A C atom (bonded to 3 H and Al, and to Hf of the surface) of intact adsorbed AlMe3 on clean (001) face of HfO2 in the monoclinic phase (at a coverage of 0.95/nm²) was studied in HSE06 ΔSCF on r2SCAN+rVV10 geometries (remark: its lab check passed, but had no case like this; the surface is metastable, as it has a lower form; at best metastable, as a reacted form is lower), where its C 1s core-level binding energy (CLBE, from the surface's pre-adsorption vacuum level, aligned to one measured peak) equals 289.24 eV.
Within HSE06 ΔSCF on r2SCAN+rVV10 geometries, a C atom (in C5H7O2, which has no bond to the surface; bonded to O and 2 C; one of 2 alike) of reacted acetylacetone (enol) (split into C5H7O2 (with no bond to the surface) and H (on O)) on MgO with a hydroxylated (111) face carrying bridging OH at an areal density of 13.1 nm⁻² (at a coverage of 1.09/nm²) (remark: other products may be lower; less sure, as electrons probably drifted into a level that the hole pulls down) is found to have a C 1s core-level binding energy (CLBE, from the surface's pre-adsorption vacuum level, aligned to one measured peak) of 290.35 eV.
Within HSE06 ΔSCF on r2SCAN+rVV10 geometries, a C atom (in a molecule with no bond to the surface; bonded to 2 H and 2 C; one of 2 alike) of intact adsorbed (1,3-cyclohexadiene)(methylcyclopentadienyl)iridium on α-cristobalite SiO2(101) surface with 4.9 single silanol groups per nm² (at a coverage of 0.61/nm²) (remark: its lab check passed, but had no case like this) is found to have a C 1s core-level binding energy (CLBE, from the surface's pre-adsorption vacuum level, aligned to one measured peak) of 289.99 eV.
A C atom (bonded to 3 H and N; one of 4 alike) of intact adsorbed Hf(NEtMe)4 on Ir(111) (clean surface) (at a coverage of 0.63/nm²) was studied in RPBE ΔSCF on r2SCAN+rVV10 geometries (remark: its lab check passed, but had no case like this), where its EB(C 1s) (EF = 0, calibrated to one experimental line) equals 284.55 eV.
Within PBEsol ΔSCF on r2SCAN+rVV10 geometries, a C atom (bonded to H and 2 O, and to O of the surface) of intact adsorbed HCOOH on clean (10-10) surface of wurtzite ZnO (at a coverage of 0.75/nm²) (remark: at best metastable, as a reacted form is lower) is found to have a C 1s core-level binding energy (CLBE, from the surface's pre-adsorption vacuum level, aligned to one measured peak) of 293.78 eV.
Within HSE06 ΔSCF on r2SCAN+rVV10 geometries, a C atom (bonded to 3 H and N; C-N 1.49 Å; one of 2 alike) of intact adsorbed Hf(NMe2)4 on AlN(0001) with a 3:4 ratio of adsorbed F to top-layer Al (at a coverage of 1.00/nm²) (remark: its lab check passed, but had no case like this; the slab has an unscreened polarization field; partly dissociated, with a bond stretched by over 18%; the slab's own field lowers the top's lines by roughly 0.55 eV against the substrate's; a bond of the surface opens) is found to have a C 1s core-level binding energy (CLBE, from the surface's pre-adsorption vacuum level, aligned to one measured peak) of 291.48 eV.
Within r2SCAN ΔSCF on r2SCAN+rVV10 geometries, a C atom (in C2H5Zn; bonded to 2 H, C and Zn) of the adsorbed product of the step O-H* + ZnEt2 → O-ZnEt* + C2H6 on non-crystalline Al2O3 carrying 7.2 OH per nm² of surface (at a coverage of 0.90/nm²) (remark: its lab check passed, but had no case like this; one small patch, and a learned potential made the glass; the surface is metastable, as it has a lower form; the product may have lower forms) is found to have a C 1s core-level binding energy (CLBE, from the surface's pre-adsorption vacuum level, aligned to one measured peak) of 289.39 eV.
A C atom (bonded to H, 2 C and Hf, and to Mo of the surface) of intact adsorbed HfCp(NMe2)3 on Mo(110) (clean surface) (at a coverage of 0.89/nm²) was studied in r2SCAN ΔSCF on r2SCAN+rVV10 geometries (remark: its lab check passed, but had no case like this; partly dissociated, with a bond stretched by over 18%), where its EB(C 1s) (EF = 0, calibrated to one experimental line) equals 284.03 eV.
A C atom (in C7H9Mn; bonded to H, 2 C and Mn; one of 4 alike) of the adsorbed product of the step Si-H* + Mn(EtCp)2 → Si-Mn(EtCp)* + EtCpH on H/Si(100)-(2×1) (1 ML, one H per dimer atom) (at a coverage of 0.85/nm²) was studied in HSE06 ΔSCF on r2SCAN+rVV10 geometries (remark: its lab check passed, but had no case like this; the product may have lower forms), where its C 1s core-level binding energy (CLBE, from the surface's pre-adsorption vacuum level, aligned to one measured peak) equals 289.49 eV.
A C atom (in CH3O; bonded to 3 H and O) of reacted HCHO (turned into CH3O (with H from the slab, on Si)) on H-terminated Si0.5Ge0.5(100)-(2×1) (one H per dimer atom) (at a coverage of 0.82/nm²) was studied in PBEsol ΔSCF on r2SCAN+rVV10 geometries (remark: one random arrangement of the alloy; other products may be lower), where its C 1s core-level binding energy (CLBE, from the surface's pre-adsorption vacuum level, aligned to one measured peak) equals 290.78 eV.
A C atom (in CH3O; bonded to 3 H and O) of reacted SiMe3(OMe) (split into C3H9Si (on O) and CH3O (on Zr)) on clean (-111) face of ZrO2 in the monoclinic phase (at a coverage of 0.75/nm²) was studied in PBEsol ΔSCF on r2SCAN+rVV10 geometries (remark: its lab check passed, but had no case like this; other products may be lower), where its C 1s core-level binding energy (CLBE, from the surface's pre-adsorption vacuum level, aligned to one measured peak) equals 291.02 eV.
A C atom (bonded to H and 2 C, and to Ru of the surface; one of 2 alike) of intact adsorbed Pt(MeCp)Me3 on Ru(0001)-p(2×2)-O (θ = 1/4, hcp sites) (at a coverage of 0.99/nm²) was studied in r2SCAN ΔSCF on r2SCAN+rVV10 geometries (remark: its lab check passed, but had no case like this; partly dissociated, with a bond stretched by over 18%), where its EB(C 1s) (EF = 0, calibrated to one experimental line) equals 283.37 eV.
A C atom (bonded to 2 H, C and S) of intact adsorbed BuSH on Co(0001) (clean surface) (at a coverage of 1.19/nm²) was studied in RPBE ΔSCF on r2SCAN+rVV10 geometries (remark: its lab check passed, but had no case like this; at best metastable, as a reacted form is lower), where its EB(C 1s) (EF = 0, calibrated to one experimental line) equals 285.01 eV.
Within r2SCAN ΔSCF on r2SCAN+rVV10 geometries, a C atom (bonded to O and 2 C, and to O of the surface) of intact adsorbed acetylacetone (enol) on hydroxylated hexagonal La2O3(0001), with 10.0 OH per nm² (coverage 0.83 per nm²) (remark: its lab check passed, but had no case like this; one of several forms of this termination; the surface is metastable, as it has a lower form; at best metastable, as a reacted form is lower; a bond of the surface opens; a little less sure, as it converged slowly) is found to have a C 1s core-level binding energy (CLBE, from the surface's pre-adsorption vacuum level, aligned to one measured peak) of 291.26 eV.
Within RPBE ΔSCF on r2SCAN+rVV10 geometries, a C atom (in C5H5Ru; bonded to H, 2 C and Ru; one of 5 alike) of the adsorbed product of the step RuCp2 → Ru(C5H5)* + C5H5* on Al(111) (clean surface) (at a coverage of 0.91/nm²) (remark: its lab check passed, but had no case like this; the product may have lower forms) is found to have an EB(C 1s) (EF = 0, calibrated to one experimental line) of 284.66 eV.
Within HSE06 ΔSCF on r2SCAN+rVV10 geometries, a C atom (in C6H15O3Ti; bonded to 3 H and C; one of 4 alike) of the adsorbed product of the step O-Ti(OiPr)3* + H2O → O-Ti(OH)(OiPr)2* + iPrOH (earlier: Ti(OiPr)4 binds at O-H and loses OiPr as iPrOH) on amorphous InGaZnO4 with 6.9 OH per nm² (coverage 0.86 per nm²) (remark: its lab check passed, but had no case like this; one small patch, and a learned potential made the glass; the surface is metastable, as it has a lower form; the product may have lower forms) is found to have a C 1s core-level binding energy (CLBE, from the surface's pre-adsorption vacuum level, aligned to one measured peak) of 289.86 eV.